Formula & System & Theory & Remark & Solute binding energy relative to a substitutional site in bulk Mo, negative if bound [eV] \\
\hline
La at the Σ5 (210)[001] symmetric tilt grain boundary in bcc Mo & substituting on the most open Mo site, one solute atom per 0.89 nm² & DFT (r2SCAN) & this method missed its lab check & -2.04 \\